| crystal | space group | functional | remark | result |
|---|---|---|---|---|
| CdHgSSe | P3m1 | DFT (PBEsol) | doubtful | second-order elastic constant C$_{44}$ 12.65 GPa; Hill-averaged Poisson ratio 0.381; longitudinal acoustic velocity (polycrystalline average) 3.375 km s⁻¹; isotropic aggregate V$_{S}$ 1.480 km s⁻¹; elastic Debye temperature θ$_{D}$ 166.1 K |
| NaPb | Pm-3m | DFT (PBE) | - | second-order elastic constant C$_{44}$ 19.46 GPa; Hill-averaged Poisson ratio 0.342 |
| GeSi3 | P-4m2 | PET-MAD-S 1.6 (machine-learned potential) | - | second-order elastic constant C$_{44}$ 64.20 GPa |
| Ga4TeSeS2 | P3m1 | PET-OMAD-S+D3(BJ) (machine-learned potential) | - | second-order elastic constant C$_{44}$ 9.11 GPa |
| Hg$_{4}$S$_{3}$Se | P3m1 | r2SCAN meta-GGA | doubtful | second-order elastic constant C$_{44}$ 11.99 GPa; Hill-averaged Poisson ratio 0.387; longitudinal acoustic velocity (polycrystalline average) 3.131 km s⁻¹; isotropic aggregate V$_{S}$ 1.343 km s⁻¹; elastic Debye temperature θ$_{D}$ 150.8 K |
| BaSrCdAs$_{2}$ | P3m1 | DFT (PBEsol) | - | second-order elastic constant C$_{44}$ 23.17 GPa |
| Sn2Si | P3m1 | GFN1-xTB (tight binding) | - | second-order elastic constant C$_{44}$ 17.87 GPa; Hill-averaged Poisson ratio 0.360; Vickers hardness predicted by an empirical model 2.792 GPa; longitudinal acoustic velocity (polycrystalline average) 4.129 km s⁻¹; isotropic aggregate V$_{S}$ 1.930 km s⁻¹; elastic Debye temperature θ$_{D}$ 209.1 K |
| Ge$_{2}$CO$_{2}$ | I-4m2 | SevenNet-l3i5+D3(BJ) (machine-learned potential) | doubtful: it relaxed to a cell whose proportions differ from the given one's by over 8% | second-order elastic constant C$_{44}$ 5.50 GPa |